DFT results

At the optPBE-vdW level, MnCaSe2 (R-3m) (remark: not the ground state) shows a volume of 23.4 Å³ per atom.
According to SCAN+rVV10, KPtO6I (P312) (-0.75% biaxial strain in the (11-20) plane) has a calculated smallest direct gap of 2.663 eV.
According to DFT (LDA), Cd2 Mg2 S1 Se2 Te1 (P1) (remark: doubtful: it includes the strain energy of another functional's geometry) has an energy of mixing from MgCdSeTe and MgCdSeS in the Cc structure of 12.51 meV/atom.
According to hybrid DFT (HSE06), Br1 F2 Li1 (R-3m) has a volume of 15.3 Å³ per atom.
At the DFT (PBEsol) level, La1 Mo1 N3 (Pmc21) shows a volume of 12.8 Å³ per atom.
According to DFT (PBEsol), Cs1 Hg2 Rb1 S4 Tl2 (P2) has an energy of formation of -0.55 eV per atom.
According to DFT (r2SCAN), Au2 Nb1 V1 (P4/mmm) has a lowest optical phonon at the zone centre (negative if imaginary) of 76.01 cm⁻¹.
At the DFT (PBEsol) level, In1 Mg1 Sc2 (Fm-3m) shows a resistivity at 300 K of 27.8 μΩ cm.
According to hybrid DFT (HSE06), Ge3 Pb4 Si1 (R3m) has a calculated band gap of 0.00 eV.
At the DFT (r2SCAN) level, Cd1 Hg2 Mg1 Se4 (I-42m) (+1.6% uniaxial strain along [100], other dimensions held) shows a lowest optical phonon at the zone centre (negative if imaginary) of 22.45 cm⁻¹.
At the MVS level, Al1 Au4 Ca2 Ga1 Mg2 (C222) (-4.5% biaxial strain in the (010) plane) (remark: doubtful) shows a density of states within about 0.2 eV of the Fermi level of 0.399 states/eV per atom.
According to HISS, Cd1 Cu2 S1 Se3 Sn1 (Cm) (+1% uniaxial strain along [010]) has a calculated smallest direct gap of 1.322 eV, an energy relative to the unstrained cell of 0.541 meV/atom and a uniaxial stress, positive in tension of 0.741 GPa.
At the DFT (PBEsol) level, Al3 Rh1 (C2/c) shows a bulk modulus of 128 GPa.
As measured, HfTiO4 (orthorhombic, Pbcn) has an optical gap of 3.42 eV (film, annealed, indirect allowed transition, XPS Hf:Ti 0.38:0.62, optical absorption). According to r2SCAN0, HfTiO4 (I41/amd) has a calculated band gap of 6.35 eV.
According to hybrid DFT (HSE06), C2 P1 Si1 V4 (P-6m2) has a density of states within about 0.2 eV of the Fermi level of 0.365 states/eV per atom.
At the DFT (PBEsol) level, P3 W2 (P-6m2) shows a resistivity at 300 K of 32.1 μΩ cm.
According to CHGNet 0.3.0 (machine-learned potential), Nb3 Ta2 Ti1 (P4/mmm) (-1.5% uniaxial strain along [110]) (remark: without LO-TO splitting) has a top optical phonon of 142 cm⁻¹.
According to DFT (r2SCAN), Ga1 Lu3 N1 (Pm-3m) has an electron-phonon coupling constant λ of 0.256 and an electrons' mean free path at 300 K of 8.648 nm.
According to DFT (PBEsol), Ca1 Se4 Sn3 (Cmmm) has a volume of 26.4 Å³ per atom.
According to DFT (LDA), Ca1 Ge3 Mg4 (P4/mmm) has an energy of formation of -0.39 eV per atom.
At the DFT (PBEsol) level, In1 Ir1 Mg1 Zr1 (F-43m) shows a lowest optical phonon at the zone centre (negative if imaginary) of 129.7 cm⁻¹ and a birefringence (extraordinary less ordinary index) of 0.000.
According to MACE-MPA-0 (machine-learned potential), Be5 Mg1 S2 Te4 (P3m1) has an energy of formation of -0.52 eV per atom.
At the RPA@r2SCAN level, HfZnIn2 (P4/mmm) shows an energy of formation of -0.15 eV per atom.
At the DFT (r2SCAN) level, Co4 Ge3 Ti1 (I4/mmm) (remark: doubtful) shows a lowest optical phonon at the zone centre (negative if imaginary) of 131.4 cm⁻¹.
At the vdW-DF-cx level, MgY2O4 (Cmcm) shows a volume of 13.2 Å³ per atom.
At the DFT (r2SCAN) level, wurtzite indium antimonide (P63mc) (+1.5% shear strain between [0001] and [1-100]) shows a lowest optical phonon at the zone centre (negative if imaginary) of 31.38 cm⁻¹.
According to HSE06@PBE, As2 O6 Pb1 (P-31m) has a calculated smallest direct gap of 3.806 eV.
According to DFT (r2SCAN), Hf1 Mo3 Nb2 (Cmmm) has a density of 10.54 g/cm³, a mean distance to the nearest neighbour of 2.766 Å, a lattice constant a of 4.631 Å, a lattice constant b of 13.70 Å, a lattice constant c of 3.238 Å and a mean distance from the Hf site to its 8 nearest neighbours of 2.842 Å.
At the PET-MAD-S 1.6+D3(BJ) (machine-learned potential) level, Hf1 S5 Se1 Sn2 (Cm) (-3% uniaxial strain along [001]) shows a volume of 23.1 Å³ per atom.
According to r2SCAN-L, Al2 Nb1 Ti1 (Pmn21) has an energy of formation of -0.36 eV per atom.
At the DFT (r2SCAN) level, Nb3 Pt2 Ta3 (Pmm2) (remark: doubtful) shows an electron-phonon coupling constant λ of 1.557 and an electrons' mean free path at 300 K of 0.835 nm.
According to PET-OMAD-S (machine-learned potential), In1 Sn1 Zn4 Zr6 (I4/mmm) has a transverse speed of sound in a polycrystal of 2.440 km/s and an elastic Debye temperature of 304.8 K.